Calculated properties

rhombohedral ordered Zr$_{0.5}$Ti$_{0.5}$N [R-3m, rhombohedral], neutral V$_{\mathrm{Zr}}$, pure-element reservoirs, 28-atom supercell by PET-MAD-S 1.6 (machine-learned potential) => defect formation enthalpy ΔH$_f$ 2.59 eV
WMoSe3Te [C2/m] by SevenNet-l3i5+D3(BJ) (machine-learned potential) => min. optical phonon freq. at Γ (imag. as negative) 16.63 1/cm
trigonal Al$_2$InN$_3$ [P3m1, trigonal] by PBE+D3 (remark: doubtful: it includes the strain energy of another functional's geometry) => E$_f$ -0.98 eV per atom
Hf2Zr2CN3 [P-3m1], (11-20) surface, 7.9 Å film by GGA-PBEsol => work function φ 3.71 eV
Sn3GeSi2N8 [Imm2] by r²SCAN => computed largest energy gap near the Fermi level 1.314 eV, computed HOMO-LUMO energy gap ΔE$_{HL}$ 1.314 eV
GaTe, 2D form by r²SCAN => computed bandgap energy 1.87 eV
V2S3Se [P3m1], Br substituting for S (site 3 of 3), 1 in 12 by AM05 => electronic density of states near the Fermi level (within about 0.4 eV) 0.612 states/eV per atom, electron spin polarization in an energy window around E$_F$ -5.30 %, total spin moment per cell 2.979 μ_B, highest spin moment of any atom 0.551 μ_B
MgZn4S5 [R3m], (11-20) surface, 7.8 Å film by GGA-PBE => ionization potential (IP) 6.17 eV
SnSiGe2 [Pm], neutral Si interstitial, 24-atom cell by r²SCAN => electronic density of states near the Fermi level (within about 0.4 eV) 0.124 states/eV per atom
orthorhombic ordered Sc$_{0.6}$Al$_{0.4}$N [Immm, orthorhombic], (010)-oriented surface, 8.8 Å thin film by WC => ionization potential (IP) 3.75 eV
Li4Sn3GeN4O4 [P1] by MACE-MPA-0 (machine-learned potential) => polycrystalline shear wave velocity 2.968 km s⁻¹, elastic Debye temperature θ$_D$ 417.1 K
beta-GaLiO$_2$ by r²SCAN => computed bandgap energy 4.02 eV [lab value: band gap 5.2 eV]